Formula; System; Theory; Remark; Result
α-Al2O3(0001), hydroxylated, 15.3 bridging OH groups/nm²; "reaction O-SiMe3* + NH3 → O-H* + SiMe3(NH2) (inhibitor's displacement; following O-H* + SiMe3(NMe2) → O-SiMe3* + HNMe2; the grafted Si is bonded to one O of the surface), lateral cell area of 1.37 nm²"; r2SCAN+rVV10; not checked against measurements; "activation barrier (from the adsorbed state) 2.23 eV; transition-state energy (relative to the separated reactants) 1.73 eV; reverse barrier (from the adsorbed products) 1.89 eV"
Pt(111) bearing 5.6 terrace Cl per nm²; etch step *PtCl + *Cl → PtCl2(g) (the Pt is an adatom, and takes Cl from the terrace), A = 1.07 nm² per surface cell; rev-vdW-DF2//r2SCAN+rVV10; "not checked against measurements; its electronic state is in doubt; the saddle may be that of another motion"; "activation barrier 0.09 eV; reverse barrier (from the adsorbed products) 0.20 eV"
amorphous Si3N4 with 4.3 NH2 and 4.3 NH per nm², carrying the product of Mo(PhEt)2 → Mo(PhEt)* + PhEt; reaction Mo(PhEt)* + H2 → Mo(H2)* + PhEt (with further changes of bonds, with the co-reactant's H-H bond parted), slab cell with a surface area of 1.16 nm²; optB88-vdW//r2SCAN+rVV10; "not checked against measurements; a lower path may exist; its edge-sharing tetrahedra may be unusually reactive; one patch of a glass that a learned potential made; other bonds change too; the precursor's own reaction is doubtful; the saddle covers only part of the step; the slab has a lower form"; "activation barrier (from the adsorbed state) 1.56 eV; transition-state energy (relative to the separated reactants) 1.40 eV"
(110) face of silicon in which every outermost atom carries one hydrogen atom; reaction GeH4 → GeH3* + H* (opening one of the surface's Si-Si bonds), slab cell with a surface area of 1.25 nm²; rev-vdW-DF2//r2SCAN+rVV10; r2SCAN+rVV10 missed its lab check on barriers; "activation barrier (from the adsorbed state) 2.40 eV; transition-state energy (relative to the separated reactants) 2.25 eV"
bare TiN(100); "reaction [CH3O]* + Ru(tmm)(CO)3 → [CH3O]Ru(tmm)(CO)2* + CO (Ru(tmm)(CO)3 = tricarbonyl(trimethylenemethane)ruthenium) at a full inhibitor layer of trimethoxy(propyl)silane (bound by Si(nPr)(OMe)3 → SiC5H13O2* + CH3O*; 1.7 per nm²), 1.78 nm² cell"; optB88-vdW//r2SCAN+rVV10; "not checked against measurements; from a constrained structure, not a true saddle; its electronic state is in doubt; the constraint may raise the top"; activation barrier (from the adsorbed state) 2.38 eV
5-coordinated surface site of GaF3 (01-12); ligand transfer F* + AlCl(CH3)2 → CH3* + AlFCl(CH3), which hands CH3 to a top Ga atom (originally bonded to 5 F), A = 2.01 nm² per surface cell; rev-vdW-DF2//r2SCAN+rVV10; r2SCAN+rVV10 missed its lab check on barriers; "activation barrier (from the adsorbed state) 0.47 eV; transition-state energy (relative to the separated reactants) -1.54 eV; reverse barrier (from the adsorbed products) 0.97 eV; overall barrier (largest rise from any state to a later one, desorption included) 1.95 eV"
amorphous SiO2 with 4.1 OH per nm², carrying the product of O-H* + Ru(C6H6)(chd) → O-Ru(C6H6)(chd·H)*; reaction Ru(C6H6)(chd·H)* + H2 → RuH(C6H6)(chd·H)* + H* (with that H on an atom that held the fragment, and then RuC12H16 leaves to the gas), slab cell with a surface area of 1.45 nm²; HSE06-D3(BJ)//r2SCAN+rVV10; "not checked against measurements; a lower path may exist; one patch of a glass that a learned potential made; the precursor's own reaction is doubtful; the reference surface relaxed to a lower form; the slab has a lower form"; "activation barrier (from the adsorbed state) 0.75 eV; transition-state energy (relative to the separated reactants) 0.64 eV"
GaN(0001) surface with 3/4 ML NH2 and 1/4 ML NH3 atop the surface Ga atoms; etch step *Ga + *NH2 + HF(g) → *Ga-F + NH3(g) (HF turning NH2 into NH3), A = 1.05 nm² per surface cell; HSE06-D3(BJ)//r2SCAN+rVV10; "not checked against measurements; a barrierless path may exist; a higher saddle may lie on the way; the polar slab has an unscreened field; the saddle covers only a later part of the step"; "activation barrier (from the start of the path) 1.15 eV; transition-state energy (relative to the separated reactants) 0.27 eV"
amorphous BN with sp² bonding; reaction B-N + NH3 → B-NH2 + H-N of one molecule with one B-N bond, for one representative 1.47 Å B–N bond, attacked B coordinated by 3 N, leaving N by 3 B, at 110° and 122° to the breaking bond; rev-vdW-DF2 on r2SCAN+rVV10 geometries; "barely checked against measurements; the glass is a bond-switching model; other bonds change too; probably about 0.2 eV too low, to judge by coupled cluster on molecules; includes the molecule's move from another atom, where it may react more easily; the attacked bond doesn't fully break"; activation barrier (from the molecule's lowest state beside the bond) 2.22 eV
amorphous WO3 with 4.1 OH per nm² (a model of tungsten's native oxide); reaction Hf(MeCp)2Me2 → Hf(MeCp)2Me* + Me* (Hf(MeCp)2Me2 = dimethylbis(methylcyclopentadienyl)hafnium), 1.46 nm² cell; r2SCAN+rVV10; "this method missed its lab check on barriers; one patch of a glass that a learned potential made"; "activation barrier (from the adsorbed state) 0.79 eV; transition-state energy (relative to the separated reactants) -0.21 eV"
otherwise hydrogen-covered silicon (001)-(2×1) surface; "reaction AsH3(g) → AsH2* + H* (dissociative adsorption; AsH2 goes to the Si atom and H to the Ge atom) at the two atoms of one dimer (bare Si and bare Ge), lateral cell area of 2.36 nm²"; rev-vdW-DF2//r2SCAN+rVV10; r2SCAN+rVV10 missed its lab check on barriers; "activation barrier (from the adsorbed state) 0.58 eV; transition-state energy (relative to the separated reactants) -0.19 eV; reverse barrier 1.77 eV"
clean Cu(111) surface; "reaction HfCp(OMe)3 → C8H13HfO3* + H* (by C-H scission; HfCp(OMe)3 = (cyclopentadienyl)trimethoxohafnium), slab cell with a surface area of 0.88 nm²"; optB88-vdW//r2SCAN+rVV10; "r2SCAN+rVV10 missed its lab check on barriers; crowded by its periodic images"; "activation barrier (from the adsorbed state) 1.36 eV; transition-state energy (relative to the separated reactants) 0.31 eV"
hydrogenated amorphous silicon carbon nitride (SiCN:H) with 39 at.% H (model composition Si36N22C28H54); reaction Si-N + HF → Si-F + H-N of one molecule with one Si-N bond, for the bond with the lowest-lying transition state identified; PBE0-D3(BJ) on r2SCAN+rVV10 geometries; "barely checked against measurements; the glass is a bond-switching model; probably about 0.2 eV too low, to judge by coupled cluster on molecules; the molecule may have easier ways to react"; activation barrier (from the molecule's lowest state beside the bond) 0.45 eV
B- and P-doped silica glass with B:P:Si = 3:2:14 (simulated as Si28B6P4O75); reaction Si-O + NH3 → Si-NH2 + H-O of one molecule with one Si-O bond, one representative site, d(Si–O) = 1.61 Å, ∠Si–O–Si = 150°, attacked Si bound to 4 O, leaving O to 2 Si; PBE0-D3(BJ) on r2SCAN+rVV10 geometries; "barely checked against measurements; the glass is a bond-switching model; other bonds change too; probably about 0.2 eV too low, to judge by coupled cluster on molecules; includes the molecule's move from another atom, where it may react more easily"; activation barrier (from the molecule's lowest state beside the bond) 2.21 eV
AlN(0001) surface with spectator H adatoms away from the reaction site; reaction GaH(g) + NH2* → NH(GaH2)* (insertion in a surface bond) at a surface Al atom, H on 3 of every 4 surface atoms, including a neighbouring Al, 1.00 nm² slab cell; rev-vdW-DF2//r2SCAN+rVV10; "not checked against measurements; a lower path may exist; the surface rearranged as it relaxed"; "activation barrier (from the adsorbed state) 2.74 eV; transition-state energy (relative to the separated reactants) 0.34 eV; reverse barrier 2.13 eV"
Ru(0001), with a quarter layer of O in hcp hollows (2×2); etch step HF(g) → F (on 1 Ru) + H (on 1 O) (HF splitting its H-F bond, starting over Ru and O), A = 1.01 nm² per surface cell; RPBE//r2SCAN+rVV10; not checked against measurements; "activation barrier (from the adsorbed state) 0.30 eV; transition-state energy (relative to the separated reactants) 0.28 eV; reverse barrier 0.18 eV"
clean W(110) surface; "reaction MoO2Cl2 → MoO2Cl* + Cl* at a full inhibitor layer of acetic acid (bound by AcOH → C2H3O2* + ½ H2; 7.4 per nm²), slab cell with a surface area of 1.48 nm²"; optB88-vdW//r2SCAN+rVV10; "not checked against measurements; from a constrained structure, not a true saddle; the adsorbed precursor is ionized, so this holds only at about one per cell; the inhibitors move aside, over an unknown barrier"; activation barrier (from the adsorbed state) 1.74 eV
otherwise clean Si(001)-2×1, with one C atom in the nearest like top site that isn't bonded to the site; "reaction SiH2Cl* → SiH2* + Cl* (decomposition of an adsorbed fragment; the group's Cl moves to a surface Si atom that is three or more bonds from its site, and its Si atom bonds to a surface Si atom that is two bonds from its site) at the two atoms of one dimer (Si-SiH2Cl and Si-Cl), 2.36 nm² cell"; HSE06-D3(BJ)//r2SCAN+rVV10; "r2SCAN+rVV10 missed its lab check on barriers; a state with two lone dangling bonds may have a lower, spin-polarized form"; "activation barrier 0.60 eV; reverse barrier 1.13 eV"
amorphous HfO2 with 6.7 OH per nm²; reaction EtI → I* + C2H5* (EtI = iodoethane), 1.19 nm² cell; HSE06-D3(BJ)//r2SCAN+rVV10; "r2SCAN+rVV10 missed its lab check on barriers; one patch of a glass that a learned potential made"; "activation barrier (from the adsorbed state) 1.27 eV; transition-state energy (relative to the separated reactants) 0.24 eV"
α-AlF3(01-12) with an added AlF3 monomer; ligand transfer F* + SiBr4 → Br* + SiFBr3, which hands Br to the added Al atom (originally bonded to 5 F), A = 1.92 nm² per surface cell; r2SCAN+rVV10; "this method missed its lab check on barriers; a higher saddle may lie on the way; a lower path may exist; the barrier may be largely the molecule's release from another site"; "activation barrier (from the adsorbed state) 1.44 eV; transition-state energy (relative to the separated reactants) 0.72 eV; reverse barrier (from the adsorbed products) 1.17 eV; overall barrier (largest rise from any state to a later one, desorption included) 1.44 eV"
clean Si0.75Ge0.25(001)-2×1, strained to the lattice of Si (−1.0%); reaction SiH2Cl2(g) → SiHCl2* + H* (dissociative adsorption) at the two atoms of one dimer (bare Ge and bare Ge), 2.36 nm² cell; HSE06-D3(BJ)//r2SCAN+rVV10; "r2SCAN+rVV10 missed its lab check on barriers; one random arrangement of the alloy"; "activation barrier (from the adsorbed state) 0.67 eV; transition-state energy (relative to the separated reactants) 0.05 eV; reverse barrier 2.00 eV; overall barrier (largest rise from any state to a later one) 0.67 eV"
bare Co(0001); "reaction Ru(dmbd)(CO)3 → C9H9O3Ru* + H* (by C-H scission; Ru(dmbd)(CO)3 = tricarbonyl(2,3-dimethylbutadiene)ruthenium), 0.84 nm² cell"; rev-vdW-DF2//r2SCAN+rVV10; "r2SCAN+rVV10 missed its lab check on barriers; crowded by its periodic images"; "activation barrier (from the adsorbed state) 0.51 eV; transition-state energy (relative to the separated reactants) -2.03 eV"
bare Re(0001); etch step XeF2(g) → F (on 1 Re) + XeF (on 3 Re) (XeF2 breaking its Xe-F bond), 1.05 nm² cell; r2SCAN+rVV10; "not checked against measurements; no saddle was found"; activation barrier (from the start of the path) 0.00 eV